orthorhombic Au₄NiIn₂Sn [No. 25] by PBEsol → ΔH_f -0.04 eV per atom